Formula	Space group	System	Functional	Remark	Result
methylated amorphous SiO2 (a model of SiOCH), with 2.8 Si-CH3 and 1.4 OH per nm²	-	benzotriazole adsorbed, 1.45 nm² cell	optB88-vdW//r2SCAN+rVV10	not checked against measurements; one patch of a glass that a learned potential made; the slab may have a lower form	adsorption energy of the intact molecule, negative when bound -1.05 eV
dissociative attachment process e + B(O)H → H⁻ + BO in the gas phase	-	-	B2GP-PLYP-D3(BJ)//ωB97X-D3(BJ)	not checked against measurements	thermochemical threshold Eth(0 K) 4.21 eV
oxygen vacancy near the a-Al2O3/a-SiO2 interface	-	2.6 Å into the amorphous Al2O3 from interface 1, total charge +1, reaction: H in the O vacancy → the vacancy + H on a nearby anion	DFT-r2SCAN	one path at one site in one model; not checked against measurements	activation energy of the forward reaction 3.56 eV
gas-phase reaction Al(CH3CH(CH2)CH3)2(Me-amd) → Al(CH3CH(CH2)CH2)(Me-amd) + CH3CH(CH3)CH3	-	Me-amd: N,N'-dimethylacetamidinate	optB88-vdW//PBE0-D3(BJ)	the same calculation in ωB97M-V missed its lab check on main-group barriers	ΔH‡ at 298 K for one step 227.0 kJ/mol
clean bixbyite In2O3(111)	-	reaction In(acac)3* + 3 H* (on O) → In vacancy holding 3 H + In(acac)3(g) at a top In atom (originally bonded to 5 O), surface unit cell of 1.78 nm²	HSE06-D3(BJ)//r2SCAN+rVV10	not checked against measurements; a state may be metastable; crowded by its periodic images	energy cost of releasing the etch product from the surface into the gas phase 3.35 eV
amorphous In-Ga-Zn-O (In:Ga:Zn = 2:1:3)	-	O atom (bonded to 2 In and 1 Ga at 1.82 to 2.15 Å), melt-quench model no. 1, without defects	r2SCAN with semicore states	such values missed their lab check; a learned potential made the glass	¹⁷O quadrupole coupling C_Q (eQV_zz/h) 5.56 MHz
HfZrO4	Cmmm	La on Hf's site, with the pure elements as reservoirs	rev-vdW-DF2 with HSE06 band edges	not checked against measurements	formation energy with the Fermi level at midgap 1.92 eV; ground-state defect charge for EF − EV = Eg/2 -1 e
gaseous InH2(NEtMe)⁺	-	doublet, cation of: (ethylmethylamido)dihydridoindium	ωB97X-D3(BJ)	-	Hirshfeld charge on In 0.68 e; Hirshfeld partial charge of each terminal H ligand at the In center -0.08 e; Hirshfeld charge on the NEtMe ligand 0.48 e; Hirshfeld atomic spin population of indium 0.02; Hirshfeld Nα − Nβ for each terminal H on the central In 0.01; Hirshfeld spin population (Nα − Nβ) of the N(Et)Me group 0.97
bare TiN(100)	-	C atom (bonded to 2 H, N and C; one of 2 alike) of intact adsorbed trimethyl(pyrrolidino)silane, coverage 0.86 per nm²	r2SCAN ΔSCF on r2SCAN+rVV10 geometries	not checked against measurements	initial-state part of the C 1s shift (relative to C bonded to 2 H, N and C in gaseous SiMe3(NC4H8), after adding the adsorbate-free surface's work function) 0.83 eV
amorphous In-Ga-Zn-O (In:Ga:Zn = 4:2:3)	-	In atom (bonded to 5 O and 1 H; to 5 O without the defect; 1.87 Å from the defect) at interstitial H (charge -1; as H on metal; nearest metals Zn at 1.8 Å, In at 1.9 Å, Zn at 3.0 Å, Zn at 3.1 Å and In at 3.2 Å)	DFT-r2SCAN	not checked against measurements; a learned potential made the glass; usually not the lowest form at this charge; without the cell's charged background, about 0.2 eV higher per unit of positive charge; with the core hole its sign may differ	initial-state In 1s core-level shift (CLS) from the mean In binding energy in the defect-free film -0.11 eV; initial-state In 1s core-level shift (CLS) from the same atom's binding energy in the pristine structure -0.51 eV
bare RuAl(110)	-	Si atom (bonded to N and 3 C; one of 2 alike) of intact adsorbed SiMe3(NHSiMe3), coverage 1.00 per nm²	r2SCAN on r2SCAN+rVV10 geometries	at best metastable, as a reacted form is lower	net Bader charge of the silicon atom in the ground state 2.88 e
amorphous In-Ga-Zn oxide (In:Ga:Zn = 1:3:6)	-	O atom (bonded to 4 Zn; 3.61 Å from the defect) at interstitial H (charge -1; as H on metal; nearest metals Zn at 1.7 Å, Zn at 1.7 Å, Zn at 2.9 Å, Ga at 3.0 Å and Zn at 3.3 Å)	LAK on r2SCAN geometries	such values missed their lab check; a learned potential made the glass; usually not the lowest form at this charge; includes a lasting rearrangement of the glass	¹⁷O quadrupole coupling C_Q (eQV_zz/h) 2.81 MHz